Calculated properties

At the DFT-r2SCAN level, the 119Sn Mössbauer spectrum of LaAu$_{2}$Ga$_{2}$Sn (space group P$\bar{3}$m1, trigonal) shows an isomer shift against CaSnO3 or SnO2 (Sn) of 2.26 mm/s, a quadrupole splitting (Sn) of 0.45 mm/s, a field gradient Vzz (Sn) of -5.49 ×10²¹ V/m² and a field gradient's asymmetry (Sn) of 0.00.
According to DFT-r2SCAN, Na2RuOsO6 (space group P21/c) has a nearest neighbours (Os–O) of 1.92 Å, a nearest neighbours (Ru–O) of 1.95 Å and a nearest neighbours (Na–O) of 2.28 Å.